| Formula | Case | Theory | Remark | Result |
|---|---|---|---|---|
| wurtzite ZnO:Na (8.33% of cation sites) with compensating O vacancies (4.17% of O sites) | stress-free, one quasi-random Zn44Na4O46 cell | r²SCAN | not checked against measurements | a-axis length 3.268 Å; cell length c 5.254 Å |
| monoclinic HfO2(001) between Ti3AlC(001) electrodes | Al atom (bonded to 7 Ti at 2.72 to 2.90 Å, 1 Al at 2.74 Å and 1 Hf at 3.35 Å; bonded to the added Al; in the electrode's outer plane) at Al on Ti's site (in the electrode's outer plane) in a stack | PBEsol ΔSCF on r²SCAN geometries | atoms' shifts narrowly missed their lab check; one small model of the interface; the stack's own moments are left out | Al 2p BE (vs. E<sub>F</sub>, calibrated to one measured line) 72.13 eV |
| RP-phase Sr<sub>4</sub>Ti<sub>3</sub>O<sub>10</sub> with 2 Sn_Ti per 2 f.u. | lowest arrangement found, stress-free, space group Cmce | r²SCAN+rVV10 | not checked against measurements; the Ruddlesden-Popper cell can't hold tilts that may lower it; functionals give different space groups | average Sr bond length 2.694 Å; shortest Sr–ligand distance 2.467 Å; Sr effective coordination number 9.5; max. Sr displacement from ideal site 0.12 Å; average Ti bond length 1.960 Å; shortest Ti–ligand distance 1.938 Å |
| interstitial H in amorphous Ga-Zn oxide (Ga:Zn = 1:2) | 156-atom sample no. 3 | DD-PBE0 + transition-state theory with r²SCAN prefactors | a learned potential made the glass; the activation energy is too high, to judge by measurements | log10 of the diffusion pre-exponential factor D<sub>0</sub> in cm²/s, charge state +1, 100 to 400 °C -1.2 |